First-principles data

Within PBE0-D3(BJ), gaseous Cu(hfac)2(PH3) (hfac: hexafluoroacetylacetonato) is found to have a total dipole moment of 2.28 D, a HOMO energy level of -7.91 eV, a computed HOMO–LUMO gap of 4.71 eV, a ZPE of 422.0 kJ mol⁻¹, a standard molar entropy S°_m(298 K) of 816 J/(mol K) and a harmonic IR peak position of the most intense band of 1239 1/cm.